Calculated properties

We ran r2SCAN on the point defect Pd_Ru in Nb2RuCo3 (P6_3/mmc) (1 in 6) and found that its mean density of states in a window of roughly ±0.4 eV centred on EF is 1.095 states/eV per atom, its spin polarization near EF is -9.41 %, its net spin magnetisation per cell is 29.37 μ_B and its maximum local spin moment is 1.785 μ_B. When a neutral N vacancy (next to 4 Mo and 1 Ta) in Ta2MoN3 (Pmc21) (24-atom cell, from the pure elements) is calculated with PBEsol, the formation energy is 0.79 eV.